- dissociative electron attachment to gas-phase SbH2(SH) yielding SbH(SH)⁻ + H: PBE0-D3(BJ)//ωB97X-D3(BJ) (remark: not checked against measurements) 0 K thermochemical limit for the reaction 1.12 eV
- dissociative (e,2e) ionization of gas-phase Al(SiH3)Cl2 to SiH3⁺ and neutral AlCl2: ωB97M-V//ωB97X-D3(BJ) (remark: not checked against measurements) 0 K thermochemical limit for the reaction 11.04 eV
- the gas-phase dissociative electron attachment e⁻ + MoO2Cl2(NMe3) → MoO2Cl(NMe3)⁻ + Cl: ωB97M-V//ωB97X-D3(BJ) (remark: not checked against measurements; far from the other functionals; a ground state's spin is unsure) 0 K thermochemical limit for the reaction 1.98 eV
- gas-phase ion-pair formation e⁻ + Si(OH)3(OEt) → Si(OH)3⁻ + OEt⁺ (rearranged) + e⁻: ωB97M-V//ωB97X-D3(BJ) (remark: not checked against measurements) 0 K thermochemical limit for the reaction 10.14 eV
- dissociative electron attachment to gas-phase MoBr4 yielding MoBr3⁻ + Br: PBE0-D3(BJ)//ωB97X-D3(BJ) (remark: not checked against measurements) 0 K thermochemical limit for the reaction 0.26 eV
- gas-phase electron-impact dissociative ionization e + TiOBr → TiO⁺ + Br + 2e: r²SCAN-D4//ωB97X-D3(BJ) (remark: not checked against measurements) 0 K thermochemical limit for the reaction 10.98 eV
- gas-phase dissociative ionization e⁻ + GaMe2Et → GaMe2 + C2H5⁺ + 2 e⁻: ωB97M-V//ωB97X-D3(BJ) (remark: not checked against measurements) 0 K thermochemical limit for the reaction 11.00 eV
- gas-phase dissociative ionization e⁻ + Rh(MeCp)(C2H4) → Rh(MeCp)⁺ + C2H4 + 2 e⁻: PBE0-D3(BJ)//ωB97X-D3(BJ) (remark: not checked against measurements) 0 K thermochemical limit for the reaction 8.22 eV
- dissociative electron attachment to gas-phase OsO2Cl2 yielding OsO2Cl⁻ + Cl: ωB97M-V//ωB97X-D3(BJ) (remark: not checked against measurements) 0 K thermochemical limit for the reaction -0.43 eV
- dissociative (e,2e) ionization of gas-phase Cr(CO)6 to CO⁺ and neutral Cr(CO)5: B2GP-PLYP-D3(BJ)//ωB97X-D3(BJ) (remark: this method's mean absolute error is over its lab check's limit) 0 K thermochemical limit for the reaction 16.08 eV
- dissociative (e,2e) ionization of gas-phase FeI2(CO)4 to CO⁺ and neutral FeI2(CO)3: PBE0-D3(BJ)//ωB97X-D3(BJ) (remark: not checked against measurements; a ground state's spin is unsure) 0 K thermochemical limit for the reaction 15.12 eV
- gas-phase ion-pair formation e⁻ + S(OH)(OEt) → S(OH)⁻ + OEt⁺ (rearranged) + e⁻: ωB97M-V//ωB97X-D3(BJ) (remark: not checked against measurements) 0 K thermochemical limit for the reaction 7.42 eV